Calculated properties

crystal  functional  shortest C–Ru bond length between adsorbate and surface [angstrom]  shortest H–Ru bond length between adsorbate and surface [angstrom]  r_max(C–C), adsorbate-internal bonds [angstrom]  C–H bond distance in the adsorbate [angstrom]
CH3C(C)CHC(CH2)CH3 adsorbate on Ru(0001)  rev-vdW-DF2  1.99  1.96  1.52  1.16